DFT results

GaV4S8 in F-43m by r2SCAN → density ρ 3.85 g/cm3, energy relative to the most stable decomposition products -19 meV per atom, atomization energy per atom 4.61 eV atom⁻¹, DOS at the Fermi level 0.21 per eV per atom
AgAuF8 in C2/c by PBE → formation energy from the elements -0.9 eV atom⁻¹
MgMoTeO6 in P21212 by HSE06 → computed E_g^dir 4.33 eV, computed SOC-corrected band gap 4.22 eV
AgTiTe2 in P-3m1 by optB86b-vdW → density ρ 7.04 g/cm3, energy relative to the most stable decomposition products 153 meV per atom, DOS at the Fermi level 0.38 per eV per atom
Cs2PdI4Br2 in I4/mmm by r2SCAN+rVV10 → formation energy from the elements -1.0 eV atom⁻¹
PuO2(OH)2·4H2O in P1 by r2SCAN+rVV10 → density ρ 3.46 g/cm3, energy relative to the most stable decomposition products 29 meV per atom, atomization energy per atom 4.01 eV atom⁻¹
RbSbF6 in R-3 by GW (G0W0@r2SCAN) → computed band gap 10.5 eV
GdB2 in P6/mmm by PBE → shear modulus of elasticity 128 GPa, Young's modulus (Y) 297 GPa